DFT results

Cs3NaW2O8 (P-3m1, no. 164)
functional: DFT (r2SCAN)
calculated smallest direct gap: 5.77 eV